DFT results

According to r2SCAN, PuCeNa2S4 (space group P2/m) has a Bader volume averaged over Na sites of 9.6 Å3, a Bader volume averaged over Ce sites of 20.2 Å3, a Bader volume averaged over Pu sites of 20.7 Å3 and a Bader volume averaged over S sites of 33.7 Å3. At the r²SCAN+rVV10 level, AuICl4 (space group C2/c) shows a Bader volume averaged over Au sites of 18.8 Å3, a Bader volume averaged over I sites of 42.8 Å3 and a Bader volume averaged over Cl sites of 28.8 Å3. According to r²SCAN+U, Cs2MnSO4F3 (space group P21/c) has a Bader volume averaged over Cs sites of 36.1 Å3, a Bader volume averaged over Mn sites of 7.7 Å3, a Bader volume averaged over S sites of 3.6 Å3, a Bader volume averaged over O sites of 17.0 Å3 and a Bader volume averaged over F sites of 15.4 Å3. At the r2SCAN level, D019 AlZr3 shows a Bader volume averaged over Zr sites of 20.2 Å3 and a Bader volume averaged over Al sites of 23.6 Å3.